DFT results

r²SCAN run on 4H-SiC (space group P63mc), As on Si's site next to O on C's site, 4H polytype, charge +1, on the C site with 4 Si at 1.88 to 1.90 Å and the Si site with 4 C at 1.88 to 1.89 Å, atom: As with 3 C at 1.95 to 1.97 Å, part of the defect finished: As Bader charge q (ground state) = 0.78 e
r2SCAN+rVV10 run on α-cristobalite SiO2(101) with 4.9 single silanols per nm², Si atom (in C6H15O3Si; bonded to 3 O, and to O of the surface) of the adsorbed product of the step O-H* + Si(OEt)4 → O-Si(OEt)3* + EtOH, coverage 0.61 per nm² (remark: the product may have lower forms) finished: shortest Si–O bond length = 1.61 Å, d_max(Si–O) = 1.63 Å, Si(adsorbate)-O(surface) bond distance = 1.61 Å, Δz above the uppermost heavy atom of the adsorbate-free surface = 1.2 Å
HSE06-D3(BJ)//r2SCAN+rVV10 run on bare bixbyite In2O3(111) surface, ligand transfer O* + BBr3 → O-BBr2* + Br*, which hands Br to a top In atom (originally bonded to 5 O), 1.78 nm² supercell (remark: not checked against measurements; a higher saddle may lie on the way; the barrier may be largely the molecule's release from another site; the ligand ends on another atom; the saddle covers only a later part of the step; the saddle covers only part of the step) finished: reverse barrier = 0.03 eV
transition-state theory on PBE0-D3(BJ) on r2SCAN+rVV10 geometries run on Al3O3N in the amorphous state, one He atom (remark: not checked against measurements; a learned potential made the glass; uncertain by an order of magnitude or more; a real film may be far more permeable) finished: 5-cell median of log₁₀ permeability at 25 °C in the dilute limit, with permeability in mol·m/(m²·s·Pa) = -45.5, 5-cell median of log₁₀ permeability at 200 °C in the dilute limit, with permeability in mol·m/(m²·s·Pa) = -33.7, 5-cell median of log₁₀ permeability at 400 °C in the dilute limit, with permeability in mol·m/(m²·s·Pa) = -27.7
r2SCAN with semicore states run on amorphous In-Ga-Zn oxide (In:Ga:Zn = 2:1:1), In atom (bonded to 5 O at 2.07 to 2.24 Å), defect-free, quenched sample 6 (remark: such values missed their lab check, which had only other elements; a learned potential made the glass) finished: ¹¹⁵In nuclear quadrupole coupling constant (C_Q) = 181 MHz
LC-ωPBE-D3(BJ)/SMD//B3LYP-D4 with no outer waters run on aqueous conversion of [Ti(C5H8NO2)(OH)3(H2O)] (distorted octahedral, singlet, ligand bound by 1 amine N and 1 carboxyl O) to [Ti(C5H9NO2)(OH)4] (trigonal bipyramidal, singlet, ligand bound by 1 carboxyl O, protonated at amine N), balanced by liquid water; ligand, in any protonation state: L-prolinate (remark: not checked against measurements) finished: ΔG° at 25 °C = 20.5 kJ/mol
ωB97M-V//ωB97X-D3(BJ) run on gas-phase dissociation HfCp(NH2)3⁻ → Hf(NH2)3 + Cp⁻ (remark: not checked against measurements; the ion is at best metastable) finished: ΔE_diss(0 K) = 1.79 eV
RPBE//r2SCAN+rVV10 run on otherwise clean pseudomorphic Si0.5Ge0.5(001)-2×1 on Si (−2.0% in-plane strain), reaction CH2* → CH* + H* (decomposition of an adsorbed fragment; the group's H moves to a surface Si atom that is two bonds from its site) bridging the two atoms of one dimer (Si and Si), 2.36 nm² supercell (remark: not checked against measurements; one random arrangement of the alloy) finished: reaction energy = 0.48 eV, ΔE_r (product at best site found) = 0.28 eV
harmonic transition-state theory on r2SCAN+rVV10//rev-vdW-DF2 run on MoF2* + H* → MoF* + HF* on Mo(111) (remark: the same calculation in rev-vdW-DF2 missed its lab check on barriers) finished: log10 of the forward rate coefficient in s⁻¹ per surface site at 200 °C, for unit coverages of the reactants = -6.4, log10 of the forward rate coefficient in s⁻¹ per surface site at 300 °C, for unit coverages of the reactants = -2.9, log10 of the forward rate coefficient in s⁻¹ per surface site at 400 °C, for unit coverages of the reactants = -0.5, 300 °C reverse rate constant per site at unit coverages, log10(k/s⁻¹) = 12.6
HISS run on substitutional nitrogen impurity (N_O) in an amorphous oxide of In and Ga in the atomic ratio 1:2, n-type limit (E_F at the CBM), ½N2 and ½O2 reservoirs, O site with pre-defect bonds to Ga of 1.88, 1.94, 2.03 and 2.07 Å (remark: a learned potential made the glass; not checked against measurements, and a related check on crystals missed; a single hole may be bound too weakly; one site in one model) finished: E_form, charge state 0 = 5.35 eV
TASK on r2SCAN geometries run on InGaZnO4 (R3m) with Ti on 6.25% of the Zn sites (7.7×10²⁰ cm⁻³), crystal with Ga and Zn in separate layers, periodic array of neutral dopants, at the undoped r2SCAN lattice, no spin-orbit coupling (remark: not checked against measurements) finished: mean energy of the second-lowest Ti d level in the conduction band (above the valence band edge) = 4.16 eV, bottom of the second-lowest Ti d level in the conduction band (above the valence band edge) = 4.12 eV, top of the second-lowest Ti d level in the conduction band (above the valence band edge) = 4.26 eV, filling of the second-lowest Ti d level in the conduction band = 2 %, share on Ti of the second-lowest Ti d level in the conduction band = 76 %
r2SCAN+rVV10 run on Ru(0001) with an ordered (2×2) adlayer of hcp-site O at θ = 1/4, reaction Ti(NMe2)4 → Ti(NMe2)3* + NMe2* (dissociative adsorption), 1.01 nm² supercell (remark: crowded by its periodic images; other bonds change too; the saddle covers only a later part of the step) finished: d(Ti–N) at the TS (bond cleaved) = 2.83 Å, lower bound on the imaginary frequency of the transition state = 104 cm⁻¹
HSE06 (partly with r2SCAN force constants) + T-matrix and Boltzmann transport run on alpha-Ge, point defect Mg_{i}, q = +2, without phonon-carrier scattering (remark: the same calculation in r2SCAN missed its lab check on dopants that give free carriers) finished: critical defect density n_c for a 10% loss of lattice thermal conductivity (LTC) at 300 K = 3.5e+19 cm⁻³
DD-PBE0 run on O-site Cl dopant in a-InGaZnO4 (270 K/ps quench), O site, defect-free cell: d(O–Ga) = 1.87 Å, d(O–Zn) = 2.03, 2.05 Å, d(O–In) = 2.26 Å (remark: a learned potential made the glass; not checked against measurements; one site in one model; includes a lasting rearrangement of the glass) finished: energy change on filling the oxygen vacancy from ½Cl2 (charge 0 before and +1 after, Fermi level at the conduction band edge, negative if favourable) = -1.57 eV, energy change on filling the oxygen vacancy from ½Cl2 (charge +2 before and +1 after, Fermi level at the conduction band edge, negative if favourable) = -1.92 eV
r2SCAN+rVV10//rev-vdW-DF2 run on CH3CH2OH(ads) → CH3CH2O(ads) + H(ads) on Rh(111) at a CO precoverage of 9.9 nm⁻², supercell area of 1.01 nm² (remark: not checked against measurements; the slab's lower magnetic state isn't used) finished: reaction energy with each species adsorbed separately = 0.37 eV
HSE06 run on intermetallic MoPt2 (space group Immm), structure optimized with r2SCAN, axes chosen so that c > b > a (remark: the lattice has imaginary phonons at 295 K in one or more functionals) finished: ρ₀λ product along a (constant mean free path approximation) = 5.13 ×10⁻¹⁶ Ω m², resistivity–mean free path product for transport along b, constant-λ approximation = 10.7 ×10⁻¹⁶ Ω m², ρ₀λ product along c (constant mean free path approximation) = 16.6 ×10⁻¹⁶ Ω m², ρλ product (constant mean free path, from the direction-averaged conductivity) = 8.61 ×10⁻¹⁶ Ω m²